Computed values

Formula & Space group & System & Theory & Remark & Result \\
\hline
Li2TaNbO6 & P4/m & at 1.5 GPa & DFT (PBE) & - & electron effective mass m* 0.46 m_0 \\
NbW & Pm$\bar{3}$m, No. 221 & - & DFT (PBE) & - & volumetric mass density 13.51 g cm⁻³; average nearest-neighbor distance 2.806 Å; lattice parameter a 3.240 Å; min. NN distance for W 2.806 Å \\
CdHgSn$_2$S$_4$ & P3m1, No. 156 & - & PET-OMat-S (machine-learned potential) & doubtful: it relaxed to a cell whose proportions differ from the given one's by over 8% & E$_f$ -0.26 eV per atom \\
TaV$_2$CN$_2$ & P3m1, No. 156 & - & DFT-LDA & - & average DOS within approximately ±0.2 eV of the Fermi level 0.530 states/eV per atom \\
δ-molybdenum mononitride & P6$_3$mc, No. 186 & under biaxial strain of +1% in the (0001) plane & PET-OMat-S (machine-learned potential) & - & energy difference ΔE with respect to the unstrained lattice 3.272 meV per atom; mean in-plane stress σ$_∥$ (positive = tensile) 5.098 GPa \\
YLuAl2O6 & No. 164 & uniaxial [0001] strain of +3.6% & DFT (PBEsol) & - & average volume per atom 11.6 Å^3/atom \\
W$_5$GeSi$_2$ & Ima2, No. 46 & under biaxial strain of -1.2% in the (100) plane & DFT (PBEsol) & - & longest W–neighbour distance in the first coordination sphere 3.232 Å; relative change in the (100) interplanar spacing 1.161 % \\
InAlO$_3$ & R3m, No. 160 & with the lattice vectors of GaAlO$_3$ & rSCAN & - & calculated lowest direct band-gap energy E$_{dir}$ 1.734 eV \\
CdSSe$_4$ & Pmn2$_1$, No. 31 & - & PBE0@PBE & - & calculated lowest direct band-gap energy E$_{dir}$ 2.120 eV \\
Ge (germanium) & - & atomically thin sheet & DFT (PBE) & - & average DOS within approximately ±0.2 eV of the Fermi level 0.144 states/eV per atom \\
VIrS$_4$ & P2$_1$/c, No. 14 & at a pressure of 5 GPa & DFT (PBEsol) & - & calculated band gap 0.00 eV \\
ErNi6Si6 & P6/mmm & - & DFT (PBE) & - & E$_f$ -0.55 eV per atom \\